First-principles data

r²SCAN-D4//ωB97X-D3(BJ) gives the gas-phase ion-pair formation e⁻ + Cu(acac)(CNMe) → Cu(CNMe)⁺ + acac⁻ + e⁻ (CNMe: methyl isocyanide, acac: acetylacetonato) (remark: not checked against measurements) a thermodynamic energy threshold E_thr at 0 K of 7.65 eV.

r²SCAN+rVV10 predicts that the reaction Si-C + H2 → Si-H + H-C of one molecule with one Si-C bond in Si36N22C28H54 model of a-SiCN:H at 39 at% H (at one 1.89 Å bond picked for a low product, with the attacked Si bonded to 1 H, 1 N and 2 C, and the leaving C to 1 H and 3 Si at angles of 90°, 110° and 146° to the bond) (remark: not checked against measurements; the glass is a bond-switching model) has an insertion energy of the intact molecule from the gas phase to a site beside the bond in the empty glass of -0.10 eV.

r²SCAN+rVV10 predicts that HfCl4 adsorbed on a full inhibitor layer of pyridine (bound by pyridine → C5H4N* + H*; 3.8 per nm²) on bare C54 TiSi2(001) surface (1.57 nm² cell) (remark: not checked against measurements; the slab has a lower form) has a ΔE_ads for the molecularly adsorbed state (negative = stable) of -0.64 eV.

r²SCAN+rVV10 gives the etch step CHF3(g) → CHF2 (on 1 Pt) + F (on 1 Pt) (CHF3 breaking its C-F bond) on bare Pt(111) (1.07 nm² cell) (remark: not checked against measurements; its electronic state is in doubt) an adsorption energy before reaction (negative if bound) of -0.30 eV and a reaction energy referenced to the separated reactants of 0.13 eV.

optB88-vdW//rev-vdW-DF2 predicts that *Al(C2H5)3Br → *Al(C2H5)2Br + *C2H5 on the Al-terminated (110) facet of Al3Ti (remark: the same calculation in rev-vdW-DF2 missed its lab check; only an estimate, as no saddle converged; a reactant or product has no intact minimum) has an activation barrier relative to the adsorbed reactant of 0.30 eV.

ωB97M-V//ωB97X-D3(BJ) predicts that the gas-phase dissociative electron attachment e⁻ + ZnMe(CF3) → Zn(CF3) + CH3⁻ (remark: not checked against measurements) has a thermodynamic energy threshold E_thr at 0 K of 3.14 eV.

RPBE//rev-vdW-DF2 predicts that the reaction COH* → CO* + H* on Si-terminated PtSi(011) (axes b < a < c) (remark: the surface itself rearranges) has an activation barrier relative to the adsorbed reactant of 0.67 eV.

r²SCAN with semicore states gives an O atom (bonded to 2 In and 1 Ga at 1.84 to 2.21 Å) in a-InGaZnO4 at a low density of 4.75 g/cm³ (defect-free, quenched sample 6) (remark: such values missed their lab check; a learned potential made the glass) a nuclear quadrupole coupling constant C_Q of ¹⁷O of 6.23 MHz.

harmonic transition-state theory on RPBE//rev-vdW-DF2 predicts that the reaction CH3NH* → CH3N* + H* on Si-terminated Mo5Si3(110) has a base-10 logarithm of the forward reaction rate constant in s⁻¹ at 200 °C of -0.1, a base-10 logarithm of the forward reaction rate constant in s⁻¹ at 300 °C of 2.2, a base-10 logarithm of the forward reaction rate constant in s⁻¹ at 400 °C of 3.9 and a log10 of the reverse rate coefficient in s⁻¹ per surface site at 300 °C, for unit coverages of the reacting species of -0.5.

PBE0-D3(BJ)/SMD//B3LYP-D4 with no outer waters gives the aqueous conversion of [Mn(C2H4O7P2)(H2O)4]²⁻ (octahedral, sextet, ligand bound by 2 phosphoryl O, protonated at alcohol O) to [Mn(C2H5O7P2)(OH)(H2O)2]²⁻ (trigonal bipyramidal, sextet, ligand bound by 2 phosphoryl O, protonated at alcohol O and phosphoryl O) (balanced by liquid water; ligand, in any protonation state: 1-hydroxyethane-1,1-diphosphonate) (remark: not checked against measurements) a standard free energy change ΔG° at 25 °C of 6.0 kJ/mol.

HSE06-D3(BJ)//r²SCAN+rVV10 predicts that a neutral Y atom on Ga's site in clean GaN(10-10) (1.32 nm² cell) (remark: r2SCAN+rVV10 missed its lab check) has an energy change on moving the atom from the sixth layer to the top layer of -1.42 eV, a 6th-to-2nd-layer segregation energy, negative when segregation is favoured of -0.20 eV, a 6th-to-3rd-layer segregation energy, negative when segregation is favoured of -0.24 eV and a ΔE_seg (L6 → L4), <0 favourable of -0.03 eV.

DD-RSH-CAM predicts that Au at the Si position in sinoite (disilicon dinitride oxide) has a minimum Au–Si interatomic distance in charge state -5 of 2.23 Å and an Au off-site displacement, q = -5 of 1.07 Å.